{"formula": "half-Heusler VRuSb", "case": "compare: mixture", "xc": "LDA against the same mixture relaxed again", "energy above the competing phase assemblage in the local-density approximation [meV atom⁻¹]": 87}
{"formula": "NdMo6Te8", "sg": "R-3, #148", "case": "compare: mixture", "xc": "LDA against the same mixture", "energy above the competing phase assemblage in the local-density approximation [meV atom⁻¹]": 36}